AcAsO2Zr (Cmcm); r2SCAN; colour CIELAB (L*): 57; colour CIELAB (a*): 1; colour CIELAB (b*): -1; colour CIELAB (C*): 2
CoNd2O6Pt (P21/c); r2SCAN+U; mean Bader charge (Nd): 2.22 e; mean Bader charge (Co): 1.41 e; mean Bader charge (Pt): 1.50 e; mean Bader charge (O): -1.23 e
C7H14INaO6 (C2221); r2SCAN + SOC; r2SCAN gap with the coupling: 5.36 eV
Eu2MoO6V (P-1); HSE06; sizes of the largest moments within atomic spheres (Eu): 6.37 μB; sizes of the largest moments within atomic spheres (V): 1.43 μB; sizes of the largest moments within atomic spheres (Mo): 1.01 μB